DFT results

| crystal | case | theory | remark | a_iso(¹¹⁵In) [MHz] | ¹¹⁵In HFCC (smallest-magnitude principal component) [MHz] | principal value of A(¹¹⁵In) with the second-largest magnitude [MHz] | ¹¹⁵In HFCC (largest-magnitude principal component) [MHz] |
|---|---|---|---|---|---|---|---|
| amorphous In-Ga-Zn oxide (In:Ga:Zn = 1:1:2) | In atom (neighbours O at 2.10, 2.19, 2.21 and 2.24 Å; nearest metal Zn at 3.06 Å; 2.08 Å from the defect) with the most spin in its sphere at an O vacancy (charge +1; the missing O was bonded to 2 In and 1 Ga; nearest metals In at 2.1 Å, Ga at 2.5 Å, In at 2.6 Å, Zn at 3.1 Å and In at 4.0 Å) | HSE06 on r²SCAN geometries | not checked against measurements; a learned potential made the glass; this method's Ga and In couplings were 30 to 70% too small in two measured radicals; the isotropic part lacks core polarization; this form is never the stable one in HSE06 | 5225 | 5139 | 5151 | 5383 |
| melt-quenched amorphous InGaZnO4 (quench rate 270 K/ps) | In atom (neighbours O at 2.04, 2.08, 2.15, 2.19 and 2.28 Å; nearest metal Ga at 2.93 Å; 3.85 Å from the defect) at interstitial H (charge 0; as H on metal; nearest metals Zn at 1.8 Å, Ga at 2.3 Å, Zn at 2.4 Å, Ga at 2.5 Å and Ga at 3.3 Å) | HSE06 on r²SCAN geometries | a learned potential made the glass; the structure isn't a minimum in HSE06; this method's Ga and In couplings were 30 to 70% too small in two measured radicals; the isotropic part lacks core polarization; this form is never the stable one in HSE06 | 20.6 | 19.4 | 19.9 | 22.5 |
| indium gallium oxide (amorphous, 1 In per 5 Ga) | In atom (neighbours O at 2.08, 2.09, 2.10, 2.31, 2.44 and 2.61 Å; nearest metal Ga at 3.11 Å; 6.82 Å from the defect) at an O vacancy holding one H (charge 0; as H on metal; the missing O was bonded to 3 Ga; nearest metals Ga at 1.6 Å, Ga at 1.9 Å, Ga at 2.3 Å, Ga at 3.4 Å and Ga at 3.6 Å) | LAK on r²SCAN geometries | not checked against measurements; a learned potential made the glass; the isotropic part lacks core polarization; this form is never the stable one in HSE06 | 53.0 | 51.3 | 51.6 | 56.2 |
| a-InGaZnO (In:Ga:Zn = 3:1:1) | In atom (neighbours O at 2.15, 2.18, 2.18, 2.20, 2.23 and 2.41 Å; nearest metal Zn at 3.11 Å; 5.15 Å from the defect) at an O vacancy (charge +1; the missing O was bonded to 2 In and 1 Zn; nearest metals In at 1.5 Å, In at 2.5 Å, Zn at 2.7 Å, Ga at 3.2 Å and In at 3.5 Å) | HSE06 on r²SCAN geometries | not checked against measurements; a learned potential made the glass; this method's Ga and In couplings were 30 to 70% too small in two measured radicals; the isotropic part lacks core polarization; this form is never the stable one in HSE06 | 83.6 | 79.8 | 80.3 | 90.6 |
| a-InGaZnO (In:Ga:Zn = 1:3:2) | In atom (neighbours O at 2.06, 2.14, 2.24, 2.27, 2.34 and 2.46 Å; nearest metal Ga at 2.97 Å; 6.35 Å from the defect) at an O vacancy holding one H (charge 0; as H on metal; the missing O was bonded to 2 Ga and 1 Zn; nearest metals Ga at 1.7 Å, Zn at 2.0 Å, Ga at 2.8 Å, Ga at 3.3 Å and Ga at 3.3 Å) | r2SCAN | not checked against measurements; a learned potential made the glass; it may ionize in a larger cell; this method's Ga and In couplings were 30 to 70% too small in two measured radicals; the isotropic part lacks core polarization; this form is never the stable one in HSE06 | 75.8 | 75.1 | 75.1 | 77.2 |
| amorphous In-Ga-Zn oxide (In:Ga:Zn = 1:2:1) | In atom (neighbours O at 2.16, 2.16, 2.16, 2.18, 2.25 and 2.38 Å; nearest metal Zn at 3.08 Å; 6.13 Å from the defect) at an O vacancy (charge +1; the missing O was bonded to 1 In, 1 Ga and 1 Zn; nearest metals Ga at 1.9 Å, Zn at 2.0 Å, In at 2.6 Å, In at 3.1 Å and Ga at 3.4 Å) | LAK on r²SCAN geometries | not checked against measurements; a learned potential made the glass; the isotropic part lacks core polarization; this form is never the stable one in HSE06 | 59.1 | 56.8 | 56.9 | 63.7 |
| a-InGaZnO (In:Ga:Zn = 5:1:3) | In atom (neighbours O at 2.14, 2.18, 2.18, 2.20 and 2.20 Å; nearest metal In at 3.26 Å; 4.83 Å from the defect) at an O vacancy (charge +1; the missing O was bonded to 2 In, 1 Ga and 1 Zn; nearest metals Ga at 2.1 Å, In at 2.2 Å, In at 2.5 Å, Zn at 2.5 Å and In at 3.5 Å) | HSE06 on r²SCAN geometries | not checked against measurements; a learned potential made the glass; the structure isn't a minimum in HSE06; it may ionize in a larger cell; this method's Ga and In couplings were 30 to 70% too small in two measured radicals; the isotropic part lacks core polarization; this form is never the stable one in HSE06 | 129 | 127 | 127 | 133 |
| indium zinc oxide (amorphous, 1 In per 2 Zn) | In atom (neighbours O at 2.08, 2.12, 2.14, 2.17 and 2.18 Å; nearest metal Zn at 3.05 Å; 5.16 Å from the defect) at an O vacancy (charge +1; the missing O was bonded to 3 Zn; nearest metals Zn at 1.7 Å, Zn at 1.8 Å, Zn at 2.1 Å, Zn at 2.9 Å and Zn at 3.2 Å) | LAK on r²SCAN geometries | not checked against measurements; a learned potential made the glass; it may ionize in a larger cell; the isotropic part lacks core polarization; this form is never the stable one in HSE06 | 86.0 | 82.0 | 82.0 | 93.0 |
| a-InGaZnO (In:Ga:Zn = 4:1:1) | In atom (neighbours O at 2.06, 2.11, 2.16, 2.16 and 2.32 Å; nearest metal In at 3.08 Å; 2.2 Å from the defect) at an O vacancy (charge +1; the missing O was bonded to 3 In and 1 Zn; nearest metals In at 2.2 Å, In at 2.3 Å, Zn at 2.6 Å, In at 2.6 Å and Ga at 3.3 Å) | HSE06 on r²SCAN geometries | not checked against measurements; a learned potential made the glass; it may ionize in a larger cell; this method's Ga and In couplings were 30 to 70% too small in two measured radicals; the isotropic part lacks core polarization; this form is never the stable one in HSE06 | 768 | 741 | 742 | 819 |
| indium gallium oxide (amorphous, 1 In per 1 Ga) | In atom (neighbours O at 2.09, 2.11, 2.16, 2.18 and 2.28 Å; H at 2.44 Å; nearest metal Ga at 3.14 Å; 2.11 Å from the defect) at an O vacancy holding two H (charge +1; as H2; the missing O was bonded to 1 In and 2 Ga; nearest metals Ga at 1.8 Å, In at 2.1 Å, Ga at 3.0 Å, Ga at 3.0 Å and Ga at 3.2 Å) | HSE06 on r²SCAN geometries | not checked against measurements; a learned potential made the glass; it may ionize in a larger cell; this method's Ga and In couplings were 30 to 70% too small in two measured radicals; the isotropic part lacks core polarization; this form is never the stable one in HSE06 | 1287 | 1240 | 1245 | 1375 |
| amorphous In-Ga-Zn oxide (In:Ga:Zn = 4:2:3) | In atom (neighbours O at 2.02, 2.06, 2.14, 2.15 and 2.25 Å; nearest metal In at 3.26 Å; 4.81 Å from the defect) at an O vacancy holding one H (charge 0; as H on metal; the missing O was bonded to 1 In, 1 Ga and 2 Zn; nearest metals In at 1.7 Å, In at 2.2 Å, In at 2.3 Å, Zn at 2.9 Å and Ga at 3.4 Å) | r2SCAN | not checked against measurements; a learned potential made the glass; this method's Ga and In couplings were 30 to 70% too small in two measured radicals; the isotropic part lacks core polarization; this form is never the stable one in HSE06 | 81.2 | 78.9 | 79.2 | 85.6 |
| a-InGaZnO (In:Ga:Zn = 2:1:1) | In atom (neighbours O at 2.13, 2.16, 2.22, 2.24, 2.25, 2.28 and 2.45 Å; nearest metal Ga at 3.00 Å; 3.58 Å from the defect) at an O vacancy holding one H (charge 0; as H on metal; the missing O was bonded to 3 In and 1 Ga; nearest metals In at 1.8 Å, In at 2.4 Å, Ga at 2.5 Å, In at 3.5 Å and In at 3.6 Å) | r2SCAN | not checked against measurements; a learned potential made the glass; this method's Ga and In couplings were 30 to 70% too small in two measured radicals; the isotropic part lacks core polarization; this form is never the stable one in HSE06 | 80.0 | 76.2 | 76.9 | 86.7 |
| indium gallium oxide (amorphous, 1 In per 2 Ga) | In atom (neighbours O at 2.13, 2.17, 2.18, 2.26, 2.26 and 2.38 Å; nearest metal Ga at 3.31 Å; 4.84 Å from the defect) at an O vacancy holding one H (charge 0; as H on metal; the missing O was bonded to 1 In and 2 Ga; nearest metals Ga at 1.6 Å, Ga at 1.7 Å, In at 2.9 Å, Ga at 3.1 Å and Ga at 3.2 Å) | HSE06 on r²SCAN geometries | not checked against measurements; a learned potential made the glass; this method's Ga and In couplings were 30 to 70% too small in two measured radicals; the isotropic part lacks core polarization; this form is never the stable one in HSE06 | 86.0 | 83.0 | 83.0 | 92.0 |
| indium zinc oxide (amorphous, 2 In per 1 Zn) | In atom (neighbours O at 2.08, 2.09, 2.14, 2.18 and 2.19 Å; nearest metal Zn at 3.07 Å; 4.25 Å from the defect) at interstitial H (charge 0; as H on metal; nearest metals Zn at 1.7 Å, In at 2.3 Å, Zn at 2.4 Å, Zn at 2.6 Å and In at 3.2 Å) | HSE06 on r²SCAN geometries | a learned potential made the glass; the structure isn't a minimum in HSE06; this method's Ga and In couplings were 30 to 70% too small in two measured radicals; the isotropic part lacks core polarization; this form is never the stable one in HSE06 | -56.7 | -54.6 | -57.4 | -58.1 |
| amorphous In-Ga-Zn oxide (In:Ga:Zn = 2:1:2) | In atom (neighbours O at 2.07, 2.19, 2.26 and 2.61 Å; nearest metal Zn at 2.89 Å; 2.74 Å from the defect) with the most spin in its sphere at an O vacancy holding one H (charge 0; as H on metal; the missing O was bonded to 1 In, 1 Ga and 1 Zn; nearest metals Ga at 1.8 Å, Zn at 1.9 Å, In at 2.7 Å, Zn at 3.0 Å and Zn at 3.3 Å) | HSE06 on r²SCAN geometries | not checked against measurements; a learned potential made the glass; it may ionize in a larger cell; this method's Ga and In couplings were 30 to 70% too small in two measured radicals; the isotropic part lacks core polarization; this form is never the stable one in HSE06 | 6997 | 6912 | 6917 | 7162 |
| amorphous In-Ga oxide (In:Ga = 3:1) | In atom (neighbours O at 2.07, 2.10, 2.13, 2.17, 2.19 and 2.37 Å; nearest metal Ga at 3.09 Å; 5.01 Å from the defect) at an O vacancy (charge +1; the missing O was bonded to 3 In and 1 Ga; nearest metals In at 2.1 Å, In at 2.1 Å, Ga at 2.4 Å, In at 2.6 Å and In at 3.6 Å) | r2SCAN | not checked against measurements; a learned potential made the glass; it may ionize in a larger cell; this method's Ga and In couplings were 30 to 70% too small in two measured radicals; the isotropic part lacks core polarization; this form is never the stable one in HSE06 | 111 | 108 | 108 | 117 |
| indium zinc oxide (amorphous, 5 In per 1 Zn) | In atom (neighbours O at 2.10, 2.13, 2.13, 2.18 and 2.19 Å; H at 2.12 Å; nearest metal Zn at 3.07 Å; 2.12 Å from the defect) at interstitial H (charge 0; as H on metal; nearest metals In at 2.0 Å, In at 2.1 Å, Zn at 3.1 Å, In at 3.2 Å and In at 3.5 Å) | r2SCAN | a learned potential made the glass; the structure isn't a minimum in HSE06; this method's Ga and In couplings were 30 to 70% too small in two measured radicals; the isotropic part lacks core polarization; this form is never the stable one in HSE06 | -278 | -251 | -287 | -295 |
| indium gallium oxide (amorphous, 2 In per 1 Ga) | In atom (neighbours O at 2.02, 2.07, 2.09, 2.13 and 2.21 Å; nearest metal In at 3.08 Å; 5.3 Å from the defect) at an O vacancy (charge +1; the missing O was bonded to 2 In and 2 Ga; nearest metals Ga at 1.8 Å, Ga at 1.9 Å, In at 2.6 Å, In at 2.9 Å and Ga at 3.4 Å) | HSE06 on r²SCAN geometries | not checked against measurements; a learned potential made the glass; this method's Ga and In couplings were 30 to 70% too small in two measured radicals; the isotropic part lacks core polarization; this form is never the stable one in HSE06 | 56.8 | 53.3 | 53.6 | 63.4 |
| a-InGaZnO (In:Ga:Zn = 1:4:1) | In atom (neighbours O at 2.03, 2.05, 2.08, 2.34 and 2.42 Å; nearest metal Ga at 3.02 Å; 4.96 Å from the defect) at an O vacancy (charge +1; the missing O was bonded to 1 Ga and 2 Zn; nearest metals Ga at 1.8 Å, Zn at 2.0 Å, Zn at 2.3 Å, Ga at 3.2 Å and Ga at 3.5 Å) | HSE06 on r²SCAN geometries | not checked against measurements; a learned potential made the glass; this method's Ga and In couplings were 30 to 70% too small in two measured radicals; the isotropic part lacks core polarization; this form is never the stable one in HSE06 | 146 | 143 | 143 | 152 |
| a-InGaZnO (In:Ga:Zn = 2:1:3) | In atom (neighbours O at 2.08, 2.09, 2.15, 2.20 and 2.32 Å; nearest metal Zn at 2.99 Å; 4.6 Å from the defect) at an O vacancy (charge +1; the missing O was bonded to 2 In and 2 Zn; nearest metals In at 1.8 Å, Zn at 1.8 Å, Zn at 2.4 Å, In at 2.4 Å and Zn at 3.7 Å) | r2SCAN | not checked against measurements; a learned potential made the glass; it may ionize in a larger cell; this method's Ga and In couplings were 30 to 70% too small in two measured radicals; the isotropic part lacks core polarization; this form is never the stable one in HSE06 | 152 | 150 | 150 | 157 |
| indium zinc oxide (amorphous, 1 In per 3 Zn) | In atom (neighbours O at 2.16, 2.18, 2.19, 2.20, 2.24 and 2.45 Å; nearest metal Zn at 2.96 Å; 4.02 Å from the defect) at an O vacancy (charge +1; the missing O was bonded to 1 In and 3 Zn; nearest metals Zn at 1.6 Å, In at 2.1 Å, Zn at 2.1 Å, Zn at 2.5 Å and Zn at 3.1 Å) | HSE06 on r²SCAN geometries | not checked against measurements; a learned potential made the glass; it may ionize in a larger cell; this method's Ga and In couplings were 30 to 70% too small in two measured radicals; the isotropic part lacks core polarization; this form is never the stable one in HSE06 | 108 | 107 | 108 | 109 |
| indium zinc oxide (amorphous, 1 In per 1 Zn) | In atom (neighbours O at 2.09, 2.11, 2.11, 2.19 and 2.19 Å; nearest metal Zn at 3.00 Å; 2.99 Å from the defect) at interstitial H (charge 0; as H on metal; nearest metals Zn at 1.7 Å, Zn at 1.8 Å, In at 3.0 Å, In at 3.1 Å and Zn at 3.2 Å) | r2SCAN | a learned potential made the glass; the structure isn't a minimum in HSE06; this method's Ga and In couplings were 30 to 70% too small in two measured radicals; the isotropic part lacks core polarization; this form is never the stable one in HSE06 | -44.1 | -42.8 | -43.7 | -45.6 |
| a-InGaZnO (In:Ga:Zn = 2:3:1) | In atom (neighbours O at 2.09, 2.16, 2.23, 2.25, 2.26 and 2.28 Å; nearest metal Ga at 3.09 Å; 4.36 Å from the defect) at an O vacancy (charge +1; the missing O was bonded to 1 In and 2 Ga; nearest metals Ga at 1.9 Å, In at 2.6 Å, Ga at 2.8 Å, In at 3.2 Å and Ga at 3.5 Å) | r2SCAN | not checked against measurements; a learned potential made the glass; it may ionize in a larger cell; this method's Ga and In couplings were 30 to 70% too small in two measured radicals; the isotropic part lacks core polarization; this form is never the stable one in HSE06 | 178 | 177 | 178 | 179 |
| a-InGaZnO (In:Ga:Zn = 3:2:1) | In atom (neighbours O at 2.06, 2.10, 2.12, 2.18, 2.28 and 2.43 Å; nearest metal Ga at 3.15 Å; 4.6 Å from the defect) at an O vacancy (charge +1; the missing O was bonded to 1 In and 2 Ga; nearest metals In at 2.1 Å, Ga at 2.2 Å, Ga at 2.4 Å, Ga at 3.2 Å and In at 3.8 Å) | LAK on r²SCAN geometries | not checked against measurements; a learned potential made the glass; the isotropic part lacks core polarization; this form is never the stable one in HSE06 | 46.0 | 43.9 | 44.3 | 49.8 |